Computed values

zinc-blende GaAs [F-43m], Ga on As's site next to O on As's site, charge 0, spin 1/2, about C1 symmetry, nucleus: As with 4 Ga at 2.46 to 2.52 Å, 3.77 Å from the atom with the most spin
functional: HSE06
⁷⁵As NQCC: 30.1 MHz
η_EFG: 0.62
N↑ − N↓ in the atom's Voronoi cell: 0.076 electrons
s contribution to the site's PAW-sphere spin magnetisation: 0.004 electrons
net p-electron spin within the atom's projector augmented-wave sphere: 0.039 electrons
d-projected spin magnetization within the atom's PAW sphere: 0.001 electrons